Compound, Symmetry, Case, Method, Remark, e²Qq/h (⁵⁵Mn) [MHz]
diamond cubic Si, Fd-3m, "Au on Si's site next to interstitial Mn, charge +1, spin 3/2, about C3v symmetry, nucleus: Mn with 9 Si at 2.51 to 2.77 Å and 1 Au at 2.57 Å, part of the defect and with the most spin", PBEsol on HSE06 geometries, not checked against measurements; may be spin-contaminated; sensitive to the k-mesh, -27.3
monoclinic zirconium dioxide, P2_1/c, "Mn substituting for Zr (Mn_Zr), charge +2, spin 1/2, about C1 symmetry, nucleus: Mn with 6 O at 1.84 to 2.00 Å, part of the defect and with the most spin", r2SCAN on HSE06 geometries, not checked against measurements; the ground state is unsure; may be spin-contaminated, 23.9